Computed values

compound; case; functional; remark; result
cleavage of the Si-N bond in Si(NH2)2(OH)-NHSiH3 (Si3N4 cluster model) by aqueous HF in the presence of acetic acid; 3 extra explicit H2O, [preassociated etchant] = 1 M, associative mechanism; LC-ωPBE-D3(BJ)/SMD//B3LYP-D4; "this method missed its lab check; the change with temperature is unreliable; probably overstates the barrier, as another protonated group would leave first; ωB97M-V's Si-N barriers are far below those from measured etch rates"; log10 of the Eyring rate per bond in s⁻¹ (80 °C, 1 mol/L of preassociated etchant) 9.4
Si–Si bond rupture on H₂O attack in aqueous medium (silicon represented by the cluster Si(SiH3)F2–SiH3); microsolvated with 1 extra H2O, in neat H2O, adduct-free direct route; LC-ωPBE-D3(BJ)/SMD//B3LYP-D4; "this method missed its lab check; the change with temperature is unreliable"; "log10 of the Eyring rate per bond in s⁻¹ (80 °C, in pure water) -6.5; log10 of the Eyring rate per bond in s⁻¹ (160 °C, in pure water) -4.2"
Si(OH)3–CH3 + HF2⁻(aq) (Si–C cleavage, low-k SiCOH cluster model); with 4 extra explicit water molecules and 1 M etchant, via an associative route; LC-ωPBE-D3(BJ)/SMD//B3LYP-D4; "this method missed its lab check; the change with temperature is unreliable"; log10 of the Eyring rate per bond in s⁻¹ (80 °C, 1 mol/L of etchant) -12.9
aqueous Si-Ge scission with F⁻ as the etching species (Si(GeH3)(OH)2-GeH3 cluster for SiGe); with 1 more explicit water and 1 M etchant, adduct-forming associative path; PBE0-D3(BJ)/SMD//B3LYP-D4; "this method missed its lab check; the change with temperature is unreliable; with so few waters the barrier may be far off; ωB97M-V's barriers for Ge and SiGe are far above those from measured etch rates"; log10 of the Eyring rate per bond in s⁻¹ (80 °C, 1 mol/L of etchant) 8.4
Ge-Si bond oxidation in an aqueous medium with ClO⁻ as the oxidant (SiGe represented by a Ge(SiH3)2(OH)-SiH3 cluster); explicit solvation by 3 extra waters, 1 molar etchant, oxidation in more than one elementary step; LC-ωPBE-D3(BJ)/SMD//B3LYP-D4; "this method missed its lab check; the change with temperature is unreliable; only the oxidant's O transfer was searched, and its Cl transfer may be much faster; ωB97M-V's barriers for Ge and SiGe are far above those from measured etch rates"; log10 of the Eyring rate per bond in s⁻¹ (80 °C, 1 mol/L of etchant) 2.5
Si–N bond cleavage in the silicon nitride cluster model Si(NHSiH3)2(NH2)-NHSiH3 by HF with H3PO4 in aqueous solution; 3 extra explicit H2O, [preassociated etchant] = 1 M, associative mechanism; ωB97M-V/C-PCM//B3LYP-D4; "this method missed its lab check; the change with temperature is unreliable; ωB97M-V's Si-N barriers are far below those from measured etch rates"; "log10 of the Eyring rate per bond in s⁻¹ (80 °C, 1 mol/L of preassociated etchant) 4.8; log10 of the Eyring rate per bond in s⁻¹ (160 °C, 1 mol/L of preassociated etchant) 4.2"
reaction of the OH⁻ ion with GeH(SiH3)(OH)-H (a cluster model of SiGe) in water that breaks the Ge-H bond; with 3 extra explicit water molecules and 1 M etchant, via an associative route; DLPNO-CCSD(T)/CBS//B3LYP-D4 plus ωB97M-V/SMD solvation; "this method missed its lab check; rough, as its top isn't a saddle; ωB97M-V's barriers for Ge and SiGe are far above those from measured etch rates"; log10 of the Eyring rate per bond in s⁻¹ (25 °C, 1 mol/L of etchant) -6.2
Si–Si bond rupture on H₂O attack in aqueous medium (silicon represented by the cluster SiH2(SiH3)–SiH3); microsolvated with 1 extra H2O, in neat H2O, adduct-free direct route; DLPNO-CCSD(T)/CBS//B3LYP-D4 plus ωB97M-V/SMD solvation; "this method missed its lab check; the change with temperature is unreliable"; "log10 of the Eyring rate per bond in s⁻¹ (80 °C, in pure water) -13.8; log10 of the Eyring rate per bond in s⁻¹ (160 °C, in pure water) -10.0"
the aqueous cleavage of the Si-N bond of SiF2-NH in the ring SiF2NH(SiH2NH) (a cluster model of silicon nitride) by HF2⁻; 3 further explicit waters, etchant at 1 mol/L, associative path; PBE0-D3(BJ)/SMD//B3LYP-D4; "this method missed its lab check; the change with temperature is unreliable; rough, as its top isn't a saddle; ωB97M-V's Si-N barriers are far below those from measured etch rates"; log10 of the Eyring rate per bond in s⁻¹ (80 °C, 1 mol/L of etchant) 6.8
aqueous HO2⁻ oxidation of Si-C in Si(OH)F2-CH3, a cluster model for low-k organosilicate glass; explicit solvation by 3 extra waters, 1 molar etchant, oxidation in more than one elementary step; ωB97M-V/C-PCM//B3LYP-D4; "this method missed its lab check; the change with temperature is unreliable; probably too high, as this functional overestimates saddles with a long O-O bond"; log10 of the Eyring rate per bond in s⁻¹ (80 °C, 1 mol/L of etchant) -4.6
the aqueous cleavage of the Ge-Ge bond of GeH(OH)2-GeH3 (a cluster model of germanium) by HF with H3O⁺; 3 further explicit waters, etchant at 1 mol/L, its parts already together, associative path; PBE0-D3(BJ)/SMD//B3LYP-D4; "this method missed its lab check; the change with temperature is unreliable; ωB97M-V's barriers for Ge and SiGe are far above those from measured etch rates"; log10 of the Eyring rate per bond in s⁻¹ (80 °C, 1 mol/L of preassociated etchant) -12.1
the aqueous cleavage of the Ge-Ge bond of GeH2-Ge on an edge of a ten-atom cage cut from germanium and capped with H, as on a (100) face (a cluster model of germanium) by HF; 3 further explicit waters, etchant at 1 mol/L, direct path with no adduct; LC-ωPBE-D3(BJ)/SMD//B3LYP-D4; "this method missed its lab check; the change with temperature is unreliable; ωB97M-V's barriers for Ge and SiGe are far above those from measured etch rates"; log10 of the Eyring rate per bond in s⁻¹ (80 °C, 1 mol/L of etchant) -14.7